{"compound": "hydrogen diffusing through bulk rhodium", "method": "RPBE", "remark": "the same calculation in r2SCAN missed its lab check", "migration barrier of the interstitial H [eV]": 0.37}
{"compound": "diffusion of hydrogen along the Σ3 (111)[11̄0] symmetrical tilt grain boundary in body-centered cubic molybdenum", "method": "RPBE", "remark": "the same calculation in r2SCAN missed its lab check", "migration barrier of the interstitial H (along [1-10]) [eV]": 0.55, "migration barrier of the interstitial H (along [11-2]) [eV]": 0.55}
{"compound": "H diffusion in bulk hcp Ru", "method": "r2SCAN", "remark": "this method missed its lab check", "migration barrier of the interstitial H [eV]": 0.52}